Calculated properties

Formula	Case	Theory	Remark	log10(k/s⁻¹) at 400 °C	log10(k/s⁻¹) at 600 °C	log10(k/s⁻¹) at 800 °C	log10(k/s⁻¹) at 1000 °C
otherwise clean Si(001)-2×1	reaction H* + H* → H2(g) (recombinative desorption) at the two atoms of one dimer (Si-H and Si-H), 2.36 nm² cell	transition-state theory on r2SCAN+rVV10	this method missed its lab check on barriers	-4.5	-0.4	2.2	4.0